First-principles data

- ZrSiC₂ in R3m: PET-OMat-S (machine-learned potential) G_VRH 54.56 GPa, Hill-averaged Young's modulus 146.3 GPa, second-order elastic constant C11 262.6 GPa, second-order elastic constant C12 83.28 GPa, second-order elastic constant C13 89.80 GPa, second-order elastic constant C33 334.8 GPa
- IrP₄ in Immm: PBE+D3(BJ) cell volume per atom 14.9 A^3/atom